Q: What does r²SCAN give for a neutral vacant Ge site (Va_Ge) in Sc₄GeC₂Bi (space group P6̄m2, No. 187) (32 atoms per supercell)?
A: The density of states within about 0.4 eV of the Fermi level is 0.346 states/eV per atom.

Q: What does r²SCAN give for Ti₂MoSeTe₅ (space group Cm, No. 8)?
A: The density of states within about 0.4 eV of the Fermi level is 0.711 states/eV per atom.

Task: estimate the TM result for a neutral Mo antisite on the Ti site (Mo_Ti) (site 2 of 2) in Ti₂MoAl₅ (space group P4/mmm, No. 123) (32 atoms per supercell).
Answer: density of states within about 0.4 eV of the Fermi level 0.650 states/eV per atom

Task: estimate the HSE06 result for a neutral Pd interstitial (Pdᵢ) in Ca₂Pd₄AlGe₃ (space group P4̄m2, No. 115) (30 atoms per supercell).
Answer: density of states within about 0.4 eV of the Fermi level 0.378 states/eV per atom

Task: estimate the PBEsol result for In substituting for Sn in Mg4Au2Sn (space group R-3m) (1 in 4).
Answer: density of states within about 0.4 eV of the Fermi level 0.342 states/eV per atom

Q: What does HISS give for a neutral Hf vacancy (next to 4 C and 2 N) in Hf5CN4 (space group I4/mmm) (50-atom cell)?
A: The density of states within about 0.4 eV of the Fermi level is 0.193 states/eV per atom.

Task: estimate the GAM result for Ta replacing Nb (Ta_Nb) in NbMo₂CrN₄ (space group P3m1, No. 156) (substituted fraction x = 1/4).
Answer: density of states within about 0.4 eV of the Fermi level 0.558 states/eV per atom

Q: What does r²SCAN give for Hg substituting for Ga in L12 Fe3Ga (space group Pm-3m) (1 in 8)?
A: The density of states within about 0.4 eV of the Fermi level is 0.517 states/eV per atom, the spin polarisation near the Fermi level is -49.10 %, the net spin moment of the cell is 59.34 μB and the largest spin moment on one atom is 2.669 μB.

Task: estimate the AM05 result for A15 Nb₃Al.
Answer: density of states within about 0.4 eV of the Fermi level 1.284 states/eV per atom

Task: estimate the PBEsol result for Sn replacing Pb (Sn_Pb) in La₂Pd₂Pb (space group P4/mbm, No. 127) (substituted fraction x = 1/6).
Answer: density of states within about 0.4 eV of the Fermi level 0.605 states/eV per atom

Q: What does PBEsol give for a neutral B interstitial in Zr2Ti3N5 (space group Immm) (50-atom cell)?
A: The density of states within about 0.4 eV of the Fermi level is 0.382 states/eV per atom.

Q: What does HSE12 give for a neutral Se interstitial in PtPd3Se8 (space group C2/m) (36-atom cell)?
A: The density of states within about 0.4 eV of the Fermi level is 0.243 states/eV per atom.

Task: estimate the r²SCAN+SOC result for Ta substituting for Ti (next to 6 V) in Ti5V7 (space group P-3m1) (1 in 15).
Answer: density of states within about 0.4 eV of the Fermi level 1.845 states/eV per atom

Task: estimate the rMS-RPBEl result for Pt7Ge (space group Fm-3m).
Answer: density of states within about 0.4 eV of the Fermi level 0.929 states/eV per atom

Task: estimate the r²SCAN+SOC result for Nb replacing Mo (Nb_Mo) (site 2 of 2) in Mo₂Ir₅Pt (space group Amm2, No. 38) (substituted fraction x = 1/8).
Answer: density of states within about 0.4 eV of the Fermi level 0.692 states/eV per atom

Task: estimate the LDA result for a neutral vacant Sc site (Va_Sc) (site 1 of 2) in Sc₂S (space group P6₃mc, No. 186) (24 atoms per supercell).
Answer: density of states within about 0.4 eV of the Fermi level 0.946 states/eV per atom

Q: What does r²SCAN give for a neutral W-on-Nb antisite in NbWO4 (space group I41md) (36-atom cell)?
A: The density of states within about 0.4 eV of the Fermi level is 0.312 states/eV per atom.

Q: What does AM05 give for YPd₄P₂ (space group C2/m, No. 12)?
A: The density of states within about 0.4 eV of the Fermi level is 0.409 states/eV per atom.

Task: estimate the PBEsol result for a neutral Mo antisite on the Ta site (Mo_Ta) (next to 1 Mo, 3 Ta and 4 W) in Ta₃W₄Mo₂ (space group P3̄m1, No. 164) (36 atoms per supercell).
Answer: density of states within about 0.4 eV of the Fermi level 0.469 states/eV per atom

Q: What does r²SCAN+D3(BJ)-ATM give for Zn replacing Mo (Zn_Mo) in Mo₂Ga₂C (space group P6₃/mmc, No. 194) (substituted fraction x = 1/16)?
A: The density of states within about 0.4 eV of the Fermi level is 0.352 states/eV per atom.

Task: estimate the SG4 result for a neutral Sb-on-Rh antisite in LaIrRhSb2 (space group P4/nmm) (30-atom cell).
Answer: density of states within about 0.4 eV of the Fermi level 0.500 states/eV per atom

Task: estimate the PBEsol result for a neutral Y antisite on the In site (Y_In) in YZnIn₂ (space group P4/mmm, No. 123) (32 atoms per supercell).
Answer: density of states within about 0.4 eV of the Fermi level 0.436 states/eV per atom

Task: estimate the r²SCAN-L result for TiNiGe (space group P4/nmm, No. 129).
Answer: density of states within about 0.4 eV of the Fermi level 0.574 states/eV per atom

Task: estimate the LDA result for a neutral vacant Cu site (Va_Cu) (site 3 of 3) in Mg₂Cu₅Ga₄ (space group Fmmm, No. 69) (33 atoms per supercell).
Answer: density of states within about 0.4 eV of the Fermi level 0.276 states/eV per atom

Q: What does r²SCAN give for Mg₂Rh₅B₄ (space group Fmmm, No. 69)?
A: The density of states within about 0.4 eV of the Fermi level is 0.291 states/eV per atom.

Q: What does r²SCAN+SOC give for Mo replacing Ta (Mo_Ta) in TaWSi (space group Pnma, No. 62) (substituted fraction x = 1/8)?
A: The density of states within about 0.4 eV of the Fermi level is 0.559 states/eV per atom.

Task: estimate the PBEsol result for Zn replacing Al (Zn_Al) (next to 8 Al, 1 Mo, 1 Ti and 2 W) in TiWMoAl₉ (space group Fmm2, No. 42) (substituted fraction x = 1/27).
Answer: density of states within about 0.4 eV of the Fermi level 0.332 states/eV per atom

Q: What does LDA give for Ta₃NbS₈ (space group Immm, No. 71)?
A: The density of states within about 0.4 eV of the Fermi level is 0.525 states/eV per atom.

Task: estimate the HSEsol result for Y replacing Sc (Y_Sc) (next to 2 Cu and 10 Si) in Sc₂CuSi₃ (space group Fmmm, No. 69) (substituted fraction x = 1/12).
Answer: density of states within about 0.4 eV of the Fermi level 0.259 states/eV per atom

Task: estimate the SCAN result for ZrNi₄Ga (space group F4̄3m, No. 216).
Answer: density of states within about 0.4 eV of the Fermi level 0.786 states/eV per atom

Q: What does SG4 give for La₄OsRhFe₂Si₈ (space group Cm, No. 8)?
A: The density of states within about 0.4 eV of the Fermi level is 0.538 states/eV per atom.

Q: What does r²SCAN+D3(BJ) give for a neutral Hf vacancy in HfSbSe4 (space group C2/m) (36-atom cell)?
A: The density of states within about 0.4 eV of the Fermi level is 0.472 states/eV per atom.